With r2SCAN meta-GGA, we obtain for orthorhombic PdPt5Sn2 (space group Pbam) an imaginary dielectric function ε_2 (interband only) at 0.5 eV of 13, an imaginary dielectric function ε_2 (interband only) at 0.75 eV of 15, an imaginary dielectric function ε_2 (interband only) at 1 eV of 20, an imaginary dielectric function ε_2 (interband only) at 1.25 eV of 31, an imaginary dielectric function ε_2 (interband only) at 1.5 eV of 34 and an imaginary dielectric function ε_2 (interband only) at 2 eV of 44.
With r2SCAN meta-GGA, we obtain for Pd4Ge3Si (space group Pm) an imaginary dielectric function ε_2 (interband only) at 3 eV of 15 and an imaginary dielectric function ε_2 (interband only) at 5 eV of 9.2.
Calculations on tetragonal Ti2NbPtN (space group P4/mmm) with r2SCAN meta-GGA yield an imaginary dielectric function ε_2 (interband only) at 0.5 eV of 40, an imaginary dielectric function ε_2 (interband only) at 0.75 eV of 48, an imaginary dielectric function ε_2 (interband only) at 1 eV of 38, an imaginary dielectric function ε_2 (interband only) at 1.25 eV of 31, an imaginary dielectric function ε_2 (interband only) at 1.5 eV of 28 and an imaginary dielectric function ε_2 (interband only) at 2 eV of 23.
With r2SCAN meta-GGA, we obtain for NbV2 (space group Fd-3m) an imaginary dielectric function ε_2 (interband only) at 3 eV of 18 and an imaginary dielectric function ε_2 (interband only) at 5 eV of 12.
With r2SCAN meta-GGA, we obtain for tetragonal YSc2Zr2 (space group P4/mbm) an imaginary dielectric function ε_2 (interband only) at 0.5 eV of 38, an imaginary dielectric function ε_2 (interband only) at 0.75 eV of 36, an imaginary dielectric function ε_2 (interband only) at 1 eV of 32, an imaginary dielectric function ε_2 (interband only) at 1.25 eV of 30, an imaginary dielectric function ε_2 (interband only) at 1.5 eV of 26 and an imaginary dielectric function ε_2 (interband only) at 2 eV of 24.
Calculations on tetragonal Mg2Rh5SiB2 (space group P4/mbm) with r2SCAN meta-GGA yield an imaginary dielectric function ε_2 (interband only) at 0.5 eV of 46, an imaginary dielectric function ε_2 (interband only) at 0.75 eV of 44, an imaginary dielectric function ε_2 (interband only) at 1 eV of 31, an imaginary dielectric function ε_2 (interband only) at 1.25 eV of 23, an imaginary dielectric function ε_2 (interband only) at 1.5 eV of 19 and an imaginary dielectric function ε_2 (interband only) at 2 eV of 17.
Calculations on tetragonal HfRu4Zn2Ge (space group P4/mmm) with r2SCAN meta-GGA yield an imaginary dielectric function ε_2 (interband only) at 3 eV of 16 and an imaginary dielectric function ε_2 (interband only) at 5 eV of 11.
Calculations on tetragonal SrPd2B2C (space group I4/mmm) with r2SCAN meta-GGA yield an imaginary dielectric function ε_2 (interband only) at 3 eV of 15 and an imaginary dielectric function ε_2 (interband only) at 5 eV of 4.5.
Calculations on Ni6ZnAl5 (space group Cmmm) with r2SCAN meta-GGA yield an imaginary dielectric function ε_2 (interband only) at 3 eV of 12 and an imaginary dielectric function ε_2 (interband only) at 5 eV of 8.3.
With r2SCAN meta-GGA, we obtain for tetragonal Zr4IrCu (space group P4/mmm) an imaginary dielectric function ε_2 (interband only) at 3 eV of 14 and an imaginary dielectric function ε_2 (interband only) at 5 eV of 12.
Calculations on orthorhombic Ca2Pt3 (space group Cmce) with r2SCAN meta-GGA yield an imaginary dielectric function ε_2 (interband only) at 3 eV of 11 and an imaginary dielectric function ε_2 (interband only) at 5 eV of 5.4.
With r2SCAN meta-GGA, we obtain for BaPd4Si12 (space group Im-3) an imaginary dielectric function ε_2 (interband only) at 3 eV of 18 and an imaginary dielectric function ε_2 (interband only) at 5 eV of 7.6.
With r2SCAN meta-GGA, we obtain for tetragonal TiZn2Ga (space group P4/mmm) an imaginary dielectric function ε_2 (interband only) at 0.5 eV of 21, an imaginary dielectric function ε_2 (interband only) at 0.75 eV of 21, an imaginary dielectric function ε_2 (interband only) at 1 eV of 21, an imaginary dielectric function ε_2 (interband only) at 1.25 eV of 17, an imaginary dielectric function ε_2 (interband only) at 1.5 eV of 16 and an imaginary dielectric function ε_2 (interband only) at 2 eV of 18.
Calculations on monoclinic Ag2Au3Ga2 (space group C2/m) with r2SCAN meta-GGA yield an imaginary dielectric function ε_2 (interband only) at 0.5 eV of 91, an imaginary dielectric function ε_2 (interband only) at 0.75 eV of 75, an imaginary dielectric function ε_2 (interband only) at 1 eV of 51, an imaginary dielectric function ε_2 (interband only) at 1.25 eV of 40, an imaginary dielectric function ε_2 (interband only) at 1.5 eV of 33 and an imaginary dielectric function ε_2 (interband only) at 2 eV of 19.
Calculations on Zr2AuGe2 (space group P4/mbm) with r2SCAN meta-GGA yield an imaginary dielectric function ε_2 (interband only) at 0.5 eV of 35, an imaginary dielectric function ε_2 (interband only) at 0.75 eV of 28, an imaginary dielectric function ε_2 (interband only) at 1 eV of 23, an imaginary dielectric function ε_2 (interband only) at 1.25 eV of 21, an imaginary dielectric function ε_2 (interband only) at 1.5 eV of 21 and an imaginary dielectric function ε_2 (interband only) at 2 eV of 20.
Calculations on La2Ni2Cu (space group P4/mbm) with r2SCAN meta-GGA yield an imaginary dielectric function ε_2 (interband only) at 3 eV of 12 and an imaginary dielectric function ε_2 (interband only) at 5 eV of 6.9.
Calculations on orthorhombic TiTaMo4 (space group Cmmm) with r2SCAN meta-GGA yield an imaginary dielectric function ε_2 (interband only) at 3 eV of 22 and an imaginary dielectric function ε_2 (interband only) at 5 eV of 19.
Calculations on orthorhombic Nb3Ru (space group Cmcm) with r2SCAN meta-GGA yield an imaginary dielectric function ε_2 (interband only) at 3 eV of 20 and an imaginary dielectric function ε_2 (interband only) at 5 eV of 16.
Calculations on hexagonal Y2TiIr3 (space group P63/mmc) with r2SCAN meta-GGA yield an imaginary dielectric function ε_2 (interband only) at 3 eV of 18 and an imaginary dielectric function ε_2 (interband only) at 5 eV of 9.0.
With r2SCAN meta-GGA, we obtain for tetragonal CeRh2B2C (space group I4/mmm) an imaginary dielectric function ε_2 (interband only) at 0.5 eV of 70, an imaginary dielectric function ε_2 (interband only) at 0.75 eV of 49, an imaginary dielectric function ε_2 (interband only) at 1 eV of 38, an imaginary dielectric function ε_2 (interband only) at 1.25 eV of 33, an imaginary dielectric function ε_2 (interband only) at 1.5 eV of 29 and an imaginary dielectric function ε_2 (interband only) at 2 eV of 23.
Calculations on hexagonal Hf3CuAl3Si2 (space group P-62m) with r2SCAN meta-GGA yield an imaginary dielectric function ε_2 (interband only) at 3 eV of 21 and an imaginary dielectric function ε_2 (interband only) at 5 eV of 12.
Calculations on orthorhombic Sr2Cu2Sn3 (space group Cmcm) with r2SCAN meta-GGA yield an imaginary dielectric function ε_2 (interband only) at 3 eV of 13 and an imaginary dielectric function ε_2 (interband only) at 5 eV of 6.3.
Calculations on trigonal BaLaCu2As2 (space group P-3m1) with r2SCAN meta-GGA yield an imaginary dielectric function ε_2 (interband only) at 0.5 eV of 13, an imaginary dielectric function ε_2 (interband only) at 0.75 eV of 4.3, an imaginary dielectric function ε_2 (interband only) at 1 eV of 1.4, an imaginary dielectric function ε_2 (interband only) at 1.25 eV of 1.6, an imaginary dielectric function ε_2 (interband only) at 1.5 eV of 6.7 and an imaginary dielectric function ε_2 (interband only) at 2 eV of 19.
Calculations on cubic SrLaAuSn (space group F-43m) with r2SCAN meta-GGA yield an imaginary dielectric function ε_2 (interband only) at 0.5 eV of 111, an imaginary dielectric function ε_2 (interband only) at 0.75 eV of 50, an imaginary dielectric function ε_2 (interband only) at 1 eV of 25, an imaginary dielectric function ε_2 (interband only) at 1.25 eV of 36, an imaginary dielectric function ε_2 (interband only) at 1.5 eV of 20 and an imaginary dielectric function ε_2 (interband only) at 2 eV of 23.